First-principles data

Compound, Space group, Case, Functional, Remark, Result
Ba₂LaTaO₆, No. 148, (101̄0) plane strained biaxially by +1.2%, DFT (PBEsol), -, total energy per atom referenced to zero strain 0.841 meV atom⁻¹; mean in-plane stress σ∥ (positive = tensile) 1.695 GPa
HfTiO₄, No. 109, uniaxial strain ∥ [001]: +1.2%, DFT (PBEsol), -, total energy per atom referenced to zero strain 1.949 meV atom⁻¹; stress along the uniaxial loading direction (positive for tension) 4.537 GPa
ZrSe3, P21/m, +1% uniaxial strain along [010], rVV10, -, total energy per atom referenced to zero strain 0.823 meV atom⁻¹; stress along the uniaxial loading direction (positive for tension) 1.063 GPa
Rb₂AuCuSe₂, No. 12, "+2% [100] uniaxial strain, lateral dimensions fixed", DFT (PBEsol), -, total energy per atom referenced to zero strain 1.341 meV atom⁻¹; stress along the uniaxial loading direction (positive for tension) 0.615 GPa
MgAlIn2, I-4m2, -1.5% biaxial strain in the (001) plane, HSE06 hybrid DFT, doubtful, total energy per atom referenced to zero strain 3.216 meV atom⁻¹
In₃AlNSb₃, No. 38, shear strain of +3% between the [010] and [001] directions, PET-OMAD-S (machine-learned potential), -, total energy per atom referenced to zero strain 1.590 meV atom⁻¹; shear stress 0.674 GPa
CdZnTe₂, No. 25, (001) plane strained biaxially by -1%, DFT-LDA, -, total energy per atom referenced to zero strain 1.118 meV atom⁻¹; mean in-plane stress σ∥ (positive = tensile) -0.588 GPa
3R-MoS2, R3m, +3% uniaxial strain along [0001], r²SCAN+rVV10, -, total energy per atom referenced to zero strain 1.518 meV atom⁻¹; stress along the uniaxial loading direction (positive for tension) 1.050 GPa
Cu₂InAlS₄, No. 121, "-4.5% [001] uniaxial strain, lateral dimensions fixed", r2SCAN meta-GGA, -, total energy per atom referenced to zero strain 13.65 meV atom⁻¹; stress along the uniaxial loading direction (positive for tension) -5.066 GPa
B₄PAsSb₂, No. 160, uniaxial strain ∥ [112̄0]: -1%, PET-OMAD-S+D3(BJ) (machine-learned potential), -, total energy per atom referenced to zero strain 0.983 meV atom⁻¹; stress along the uniaxial loading direction (positive for tension) -2.204 GPa
In₃Al₂PSb₄, No. 160, "(0001)-plane biaxial strain: +3%, cell clamped out of plane", DFT (PBEsol), -, total energy per atom referenced to zero strain 19.18 meV atom⁻¹; mean in-plane stress σ∥ (positive = tensile) 3.141 GPa
GeS₂, No. 137, shear strain of +2.4% between the [100] and [001] directions, rev-vdW-DF2, -, total energy per atom referenced to zero strain 0.481 meV atom⁻¹; shear stress 0.289 GPa
Zn3CdO2S2, C2, +2% biaxial strain in the (001) plane, DFT (PBEsol), -, total energy per atom referenced to zero strain 4.306 meV atom⁻¹; mean in-plane stress σ∥ (positive = tensile) 2.131 GPa
Ni2SiO4, Fd-3m, "+3% biaxial strain in the (111) plane, other dimensions held", rigid-ion Morse (force field), -, total energy per atom referenced to zero strain 23.18 meV atom⁻¹; mean in-plane stress σ∥ (positive = tensile) 12.07 GPa
Sn₄TiS₄Se₆, No. 156, "(0001)-plane biaxial strain: +2.25%, cell clamped out of plane", SevenNet-l3i5+D3(BJ) (machine-learned potential), -, total energy per atom referenced to zero strain 9.766 meV atom⁻¹; mean in-plane stress σ∥ (positive = tensile) 2.717 GPa
rutile SnO2, P42/mnm, +1.2% biaxial strain in the (110) plane, r2SCAN meta-GGA, -, total energy per atom referenced to zero strain 5.339 meV atom⁻¹; mean in-plane stress σ∥ (positive = tensile) 6.175 GPa
rock-salt GaN, No. 225, (111) plane strained biaxially by -2%, r2SCAN meta-GGA, -, total energy per atom referenced to zero strain 15.17 meV atom⁻¹; mean in-plane stress σ∥ (positive = tensile) -13.46 GPa
B₂NP, No. 115, (001) plane strained biaxially by +1%, r2SCAN meta-GGA, -, total energy per atom referenced to zero strain 2.587 meV atom⁻¹; mean in-plane stress σ∥ (positive = tensile) 4.991 GPa
Si₃CSn₂, No. 44, (100) plane strained biaxially by -1.5%, PET-OMAD-S (machine-learned potential), -, total energy per atom referenced to zero strain 4.352 meV atom⁻¹; mean in-plane stress σ∥ (positive = tensile) -2.291 GPa
TaCu2In, Fm-3m, "+3% biaxial strain in the (110) plane, other dimensions held", PET-OMat-S (machine-learned potential), -, total energy per atom referenced to zero strain 24.82 meV atom⁻¹; mean in-plane stress σ∥ (positive = tensile) 7.821 GPa
FeB-type TiSi, No. 62, shear strain of +1.12% between the [100] and [010] directions, CHGNet 0.3.0 (machine-learned potential), -, total energy per atom referenced to zero strain 0.297 meV atom⁻¹; shear stress 0.652 GPa
ScAlN₂, No. 123, (001) plane strained biaxially by -2.4%, DFT (PBEsol), -, total energy per atom referenced to zero strain 18.66 meV atom⁻¹; mean in-plane stress σ∥ (positive = tensile) -13.08 GPa
GaAl₂P₂As, No. 156, "+2% [112̄0] uniaxial strain, lateral dimensions fixed", DFT (PBEsol), -, total energy per atom referenced to zero strain 3.708 meV atom⁻¹; stress along the uniaxial loading direction (positive for tension) 2.852 GPa
orthorhombic AgAlO₂, -, shear strain of +3.6% between the [001] and [010] directions, PET-OMAD-S+D3(BJ) (machine-learned potential), -, total energy per atom referenced to zero strain 1.482 meV atom⁻¹; shear stress 1.130 GPa
SrCdBiF, No. 129, "+2% [110] uniaxial strain, lateral dimensions fixed", r²SCAN+D3(BJ)-ATM, -, total energy per atom referenced to zero strain 2.124 meV atom⁻¹; stress along the uniaxial loading direction (positive for tension) 1.365 GPa
AlInN₂, No. 115, uniaxial strain ∥ [100]: +1%, PET-OMat-S (machine-learned potential), -, total energy per atom referenced to zero strain 0.884 meV atom⁻¹; stress along the uniaxial loading direction (positive for tension) 2.153 GPa
Cu2InAlSe4, I-4, -0.75% biaxial strain in the (001) plane, SevenNet-l3i5+D3(BJ) (machine-learned potential), -, total energy per atom referenced to zero strain 0.488 meV atom⁻¹; mean in-plane stress σ∥ (positive = tensile) -0.463 GPa
1T-VS2, P-3m1, +1.2% uniaxial strain along [11-20], DFT-LDA, doubtful, total energy per atom referenced to zero strain 1.374 meV atom⁻¹; stress along the uniaxial loading direction (positive for tension) 2.320 GPa
palmierite-type Ba₃Nb₂O₈, No. 166, "(101̄0)-plane biaxial strain: -3%, cell clamped out of plane", DFT (PBEsol), -, total energy per atom referenced to zero strain 21.67 meV atom⁻¹; mean in-plane stress σ∥ (positive = tensile) -7.384 GPa
Li₄SrSb₂, No. 166, shear strain of +3% between the [11̄00] and [0001] directions, B1WC, -, total energy per atom referenced to zero strain 1.311 meV atom⁻¹; shear stress 0.616 GPa
Cs2TlCl3, Immm, +0.75% biaxial strain in the (001) plane, PET-OMAD-S+D3(BJ) (machine-learned potential), -, total energy per atom referenced to zero strain 0.359 meV atom⁻¹; mean in-plane stress σ∥ (positive = tensile) 0.214 GPa
Hg₃SSe₂, No. 156, uniaxial strain ∥ [112̄0]: -1.6%, PET-MAD-S 1.6 (machine-learned potential), -, total energy per atom referenced to zero strain 0.885 meV atom⁻¹; stress along the uniaxial loading direction (positive for tension) -0.593 GPa